When Be5CdS5Se (P3m1, trigonal) is calculated with r2SCAN-L, the cell volume per atom is 16.4 A^3/atom.

When GaN2Y (R3m, rhombohedral) is calculated with r2SCAN+SOC (remark: doubtful: it includes the strain energy of another functional's geometry), the ΔH_f is -0.97 eV atom⁻¹.

When As5Ga2In3 (I-4m2, tetragonal) is calculated with WC (remark: doubtful: it includes the strain energy of another functional's geometry), the ΔH_f is -0.23 eV atom⁻¹.

When HOSeY (P2_1/m, monoclinic) is calculated with HSE (remark: without LO-TO splitting), the ω_max(Γ) is 3698 1/cm.